DFT (r2SCAN) run on GeNbZr2 (P4/mmm, No. 123) finished: reflectance (450 nm) = 55 %, reflectance (550 nm) = 54 %, reflectance (633 nm) = 54 %, reflectance (650 nm) = 54 %
DFT (r2SCAN) run on Ge2Ni6Y3 (Im-3m, No. 229) finished: reflectance (450 nm) = 46 %, reflectance (550 nm) = 65 %, reflectance (633 nm) = 66 %, reflectance (650 nm) = 66 %
DFT (r2SCAN) run on Sr2Pt3InSn4 (P-4m2) finished: reflectance (450 nm) = 44 %, reflectance (550 nm) = 55 %, reflectance (633 nm) = 52 %, reflectance (650 nm) = 52 %
DFT (r2SCAN) run on AgRuY2 (P4/mmm, No. 123) finished: reflectance (450 nm) = 44 %, reflectance (550 nm) = 49 %, reflectance (633 nm) = 52 %, reflectance (650 nm) = 53 %
r2SCAN+rVV10 run on IrRhSr6 (Amm2, No. 38) finished: reflectance (450 nm) = 48 %, reflectance (550 nm) = 49 %, reflectance (633 nm) = 51 %, reflectance (650 nm) = 52 %
DFT (r2SCAN) run on CaGa2In (P4/mmm, No. 123) finished: reflectance (450 nm) = 81 %, reflectance (550 nm) = 82 %, reflectance (633 nm) = 83 %, reflectance (650 nm) = 83 %
DFT (r2SCAN) run on C2GaMn4Si (P-6m2, No. 187) finished: reflectance (450 nm) = 50 %, reflectance (550 nm) = 57 %, reflectance (633 nm) = 57 %, reflectance (650 nm) = 56 %
DFT (r2SCAN) run on YNi4Zn8 (I4/mmm) finished: reflectance (450 nm) = 55 %, reflectance (550 nm) = 57 %, reflectance (633 nm) = 55 %, reflectance (650 nm) = 55 %
DFT (r2SCAN) run on NiIn2 (Fm-3m) finished: reflectance (450 nm) = 68 %, reflectance (550 nm) = 49 %, reflectance (633 nm) = 48 %, reflectance (650 nm) = 50 %
DFT (r2SCAN) run on YAu6In (Pmm2) finished: reflectance (450 nm) = 55 %, reflectance (550 nm) = 66 %, reflectance (633 nm) = 69 %, reflectance (650 nm) = 69 %
DFT (r2SCAN) run on AuPd8Sc2 (C2/m, No. 12) finished: reflectance (450 nm) = 56 %, reflectance (550 nm) = 56 %, reflectance (633 nm) = 58 %, reflectance (650 nm) = 58 %
DFT (r2SCAN) run on Ag3La4Rh (P4/mmm, No. 123) finished: reflectance (450 nm) = 46 %, reflectance (550 nm) = 53 %, reflectance (633 nm) = 45 %, reflectance (650 nm) = 45 %